Simulation summary

hydroxylated monoclinic HfO2(-111) surface (2.3 terminal OH/nm², 2.3 bridging OH/nm²), surface Hf atom (bonded to 6 O, and to N of the adsorbate; 1.5 Å below the adsorbate-free surface's top heavy atom) beside intact adsorbed trimethyl(pyrrolidino)silane, 0.76 nm⁻² coverage; HSE06 ΔSCF on r2SCAN+rVV10 geometries (remark: its lab check passed, but had no case like this; less sure for a transition metal in a compound); Hf 4f7/2 binding energy shift relative to the substrate peak: 0.24 eV
amorphous SiO2 surface at a coverage of 4.1 Si-CH3 groups per nm², Hf atom (in a molecule with no bond to the surface; bonded to 4 N) of intact adsorbed Hf(NEtMe)4, 0.69 nm⁻² coverage; PBEsol ΔSCF on r2SCAN+rVV10 geometries (remark: not checked against measurements; one small patch, and a learned potential made the glass; less sure for a transition metal in a compound); ΔBE(Hf 4f7/2) vs. Hf bonded to 4 N in Hf(NEtMe)4(g): -0.67 eV
(0001) surface of β-Si3N4 with NH2 and NH coverages of 6.0 and 6.0 nm⁻², Hf atom (in H7HfIN3Si; bonded to 3 N, and to 4 N of the surface) of the adsorbed product of the step Hf-N-H* + SiH2I2 → Hf-N-SiH2I* + HI (earlier: HfCl4 binds at N-H and loses Cl as HCl, then NH3 replaces the grafted group's Cl with NH2, releasing HCl (three times)), 0.67 nm⁻² coverage; r2SCAN ΔSCF on r2SCAN+rVV10 geometries (remark: not checked against measurements; the product may have lower forms; less sure for a transition metal in a compound); hafnium 4f7/2 core-electron binding energy shift (ΔCEBE) from Hf bonded to 4 Cl in gaseous HfCl4: -4.91 eV; Hf 4f7/2 XPS shift due to initial-state effects, relative to Hf with 4 bonded Cl neighbors in HfCl4 vapor: -3.68 eV; Hf 4f7/2 final-state shift (screening part only) vs. Hf bonded to 4 Cl in HfCl4(g): -1.23 eV
bare C54-TiSi2(001), Hf atom (bonded to 4 I, and to 2 Si and 2 Ti of the surface) of intact adsorbed HfI4, coverage 0.64 per nm²; r2SCAN ΔSCF on r2SCAN+rVV10 geometries (remark: not checked against measurements; the thin slab distorts; the surface is metastable, as it has a lower form; less sure for a transition metal in a compound); Hf 4f7/2 BE shift from Hf with 4 bonded I neighbors in HfI4 vapor (WF of the adsorbate-free surface added): -4.38 eV; initial-state component of the Hf 4f7/2 XPS chemical shift with respect to Hf coordinated by 4 I in gaseous HfI4, after addition of the adsorbate-free substrate's work function: -2.04 eV; Hf 4f7/2 binding-energy shift due to final-state effects, relative to hafnium bonded to 4 iodine atoms in gaseous HfI4, after adding the work function of the surface without adsorbates: -2.34 eV
gaseous tetrakis(dimethylamido)hafnium (Hf(NMe2)4), Hf atom (bonded to 4 N), isolated-molecule calculation; r2SCAN ΔSCF on r2SCAN+rVV10 geometries (remark: its lab check passed, but lacked some of these elements; less sure for a transition metal in a compound); hafnium 4f7/2 core-electron binding energy shift (ΔCEBE) from Hf bonded to 4 Cl in gaseous HfCl4: -4.07 eV; Hf 4f7/2 XPS shift due to initial-state effects, relative to Hf with 4 bonded Cl neighbors in HfCl4 vapor: -3.68 eV; Hf 4f7/2 final-state shift (screening part only) vs. Hf bonded to 4 Cl in HfCl4(g): -0.39 eV
(2×2)-O/Ru(0001) (0.25 ML, hcp hollow), Hf atom (bonded to 4 I, and to O and 2 Ru of the surface) of intact adsorbed HfI4, 0.99 nm⁻² coverage; r2SCAN ΔSCF on r2SCAN+rVV10 geometries (remark: not checked against measurements; partly dissociated, with a bond stretched by over 18%; a bond of the surface opens; less sure for a transition metal in a compound); Hf 4f7/2 BE shift from Hf with 4 bonded I neighbors in HfI4 vapor (WF of the adsorbate-free surface added): -2.49 eV; initial-state component of the Hf 4f7/2 XPS chemical shift with respect to Hf coordinated by 4 I in gaseous HfI4, after addition of the adsorbate-free substrate's work function: -0.36 eV; Hf 4f7/2 binding-energy shift due to final-state effects, relative to hafnium bonded to 4 iodine atoms in gaseous HfI4, after adding the work function of the surface without adsorbates: -2.13 eV
Mo(110) slab with a p(2×1) array of O adatoms in threefold-coordinated hollows (½ monolayer), Hf atom (in Cl3Hf; bonded to 3 Cl, and to 2 O and Mo of the surface) of the adsorbed product of the step HfCl4 → HfCl3* + Cl*, 0.89 nm⁻² coverage; r2SCAN ΔSCF on r2SCAN+rVV10 geometries (remark: not checked against measurements; the product may have lower forms; less sure for a transition metal in a compound); Hf 4f7/2 BE shift from Hf with 4 bonded Cl neighbors in HfCl4 vapor (WF of the adsorbate-free surface added): -2.86 eV; initial-state component of the Hf 4f7/2 XPS chemical shift with respect to Hf coordinated by 4 Cl in gaseous HfCl4, after addition of the adsorbate-free substrate's work function: -0.34 eV; Hf 4f7/2 binding-energy shift due to final-state effects, relative to hafnium bonded to 4 chlorine atoms in gaseous HfCl4, after adding the work function of the surface without adsorbates: -2.52 eV
Si(100)-(2×1):H,NH2 with one of each on every dimer and all NH2 along the same edge of the row, Hf atom (bonded to 4 Cl, and to 2 N of the surface) of intact adsorbed HfCl4, 0.85 nm⁻² coverage; HSE06 ΔSCF on r2SCAN+rVV10 geometries (remark: not checked against measurements; less sure, as electrons probably drifted into a level that the hole pulls down; less sure for a transition metal in a compound); hafnium 4f7/2 core-electron binding energy shift (ΔCEBE) from Hf bonded to 4 Cl in gaseous HfCl4: -3.06 eV
bare (100) face of TiN, Hf atom (in C9H24HfN3; bonded to 3 N, and to N of the surface) of the adsorbed product of the step Hf(NEtMe)4 → Hf(NEtMe)3* + NEtMe*, 0.86 nm⁻² coverage; PBEsol ΔSCF on r2SCAN+rVV10 geometries (remark: not checked against measurements; the product may have lower forms; less sure for a transition metal in a compound); core-level Hf 4f7/2 binding-energy shift (relative to Hf bonded to 4 N in gaseous Hf(NEtMe)4, after adding the adsorbate-free surface's work function): -1.47 eV
bare amorphous InGaZnO4 substrate, Hf atom (bonded to 3 N and 5 C, and to O of the surface) of intact adsorbed HfCp(NMe2)3, 0.86 nm⁻² coverage; r2SCAN ΔSCF on r2SCAN+rVV10 geometries (remark: not checked against measurements; one small patch, and a learned potential made the glass; less sure for a transition metal in a compound); Hf 4f7/2 core-level shift relative to Hf bonded to 3 N and 5 C in gas-phase HfCp(NMe2)3: 1.39 eV; initial-state part of the Hf 4f7/2 shift (relative to Hf bonded to 3 N and 5 C in gaseous HfCp(NMe2)3): 2.32 eV; final-state (screening) part of the Hf 4f7/2 shift (relative to Hf bonded to 3 N and 5 C in gaseous HfCp(NMe2)3): -0.93 eV
surface-hydroxylated (0001) α-Al2O3 (areal density of bridging OH = 15.3 nm⁻²), Hf atom (in Cl2Hf; bonded to 2 Cl, and to 4 O of the surface) of the adsorbed product of the step O-H* + O-HfCl3* → (O)2HfCl2* + HCl (earlier: HfCl4 binds at O-H and loses Cl as HCl), 0.73 nm⁻² coverage; PBEsol ΔSCF on r2SCAN+rVV10 geometries (remark: not checked against measurements; the product may have lower forms; less sure for a transition metal in a compound); hafnium 4f7/2 core-electron binding energy shift (ΔCEBE) from Hf bonded to 4 Cl in gaseous HfCl4: -3.71 eV
AlN(10-10), with one NH2 on each top Al and one H on each top N, Hf atom (in H4HfN2; bonded to 2 N, and to 3 N of the surface) of the adsorbed product of the step N-H* + N-Hf(NH2)3* → (N)2Hf(NH2)2* + NH3 (earlier: HfCl4 binds at N-H and loses Cl as HCl, then NH3 replaces the grafted group's Cl with NH2, releasing HCl (three times)), coverage 1.08 per nm²; HSE06 ΔSCF on r2SCAN+rVV10 geometries (remark: not checked against measurements; the product may have lower forms; less sure for a transition metal in a compound); hafnium 4f7/2 core-electron binding energy shift (ΔCEBE) from Hf bonded to 4 Cl in gaseous HfCl4: -4.22 eV
hydroxylated monoclinic ZrO2(-111), with 4.5 bridging OH per nm², Hf atom (in C9H24HfN3; bonded to 3 N, and to 2 O of the surface) of the adsorbed product of the step O-H* + Hf(NEtMe)4 → O-Hf(NEtMe)3* + HNEtMe, coverage 0.75 per nm²; r2SCAN ΔSCF on r2SCAN+rVV10 geometries (remark: not checked against measurements; the product may have lower forms; less sure for a transition metal in a compound); ΔBE(Hf 4f7/2) vs. Hf bonded to 4 N in Hf(NEtMe)4(g): -0.04 eV; initial-state part of the Hf 4f7/2 shift (relative to Hf bonded to 4 N in gaseous Hf(NEtMe)4): 0.81 eV; final-state (screening) part of the Hf 4f7/2 shift (relative to Hf bonded to 4 N in gaseous Hf(NEtMe)4): -0.85 eV